First-principles data

wurtzite SZn, temperature: 300 | HSE06 | κL along c at room temperature (HSE06, phonon BTE): 37.40 W/(m K) [experiment: SZn (zincblende, F-43m): thermal conductivity 26.4 W/(m K) (273 K, natural mineral)]
HfGeS3 (space group Pnma) | r2SCAN with the gap of HSE06, with independent particles | k_film(193 nm): 1.78 | film n at 193 nm: 2.47
AsFe3GaTe3 (space group P-3m1, #164) | r2SCAN (remark: the magnetic order is undecided) | largest atom-resolved magnetic moment: 2.91 Bohr magnetons | μ0M: 0.45 T | absolute value of the spin polarization at EF: 21 % | energy change from FM to the most stable non-FM ordering: 0.0 meV per magnetic atom
B4HfIr3 (space group P6_3/m, #176) | r2SCAN | magnetization M: 0.00 μB/atom
Cd3Ge2MgSe3Te3 (space group R3m, #160) | r2SCAN+rVV10 | atomic volume: 28.5 A^3/atom
zircon-type O4PSc | r2SCAN | B0: 171 GPa
CrSi2-type Ge2Ta | r2SCAN | E_f: -0.20 eV/atom
GaHfTe (space group P4/nmm, #129) | r2SCAN, intrinsic part, bands filled at 300 K | r²SCAN intrinsic SHC for a spin current polarized along its flow direction: 4 ħ/e S/cm | spin-Hall conductivity (SHC) at the r²SCAN level: -172 ħ/e S/cm